Computed values

Calculations on Cu3Mg3S4Te2 (space group P3m1) (1 GPa) with PET-OMat-S (machine-learned potential) (remark: without LO-TO splitting) yield an ω_max(Γ) of 395 cm⁻¹.
With PBEsol, we obtain for AuBiOSe (space group Cmme) (cell parameters taken from AuBiOS) (remark: without LO-TO splitting) an ω_max(Γ) of 409 cm⁻¹.
In the lab, unstrained ZnWO4 (wolframite, P2/c) shows a highest zone-centre phonon of 906.9 cm⁻¹ (298 K, highest Raman-active mode, Ag; infrared modes not listed, Raman spectroscopy). Calculations on ZnWO4 (space group P2/c) (+2% uniaxial strain along [010]) with PBEsol (remark: without LO-TO splitting) yield an ω_max(Γ) of 877 cm⁻¹.
With r²SCAN, we obtain for Ag4GaInLi2 (space group Cmmm) (cell parameters taken from Ag4Zn2InGa) (remark: without LO-TO splitting) an ω_max(Γ) of 349 cm⁻¹.
Calculations on Cd5HgS4Se2 (space group P-3m1) with PBEsol (remark: without LO-TO splitting) yield an ω_max(Γ) of 249 cm⁻¹.
Calculations on Cl6PbTl2 (space group P-3m1) with PET-OMat-S (machine-learned potential) (remark: without LO-TO splitting) yield an ω_max(Γ) of 249 cm⁻¹.
Calculations on AgTlGeF6 (space group P312) with SevenNet-l3i5 (machine-learned potential) (remark: without LO-TO splitting) yield an ω_max(Γ) of 541 cm⁻¹.
Calculations on InAlP2 (space group Pmm2) with r²SCAN (remark: without LO-TO splitting) yield an ω_max(Γ) of 451 cm⁻¹.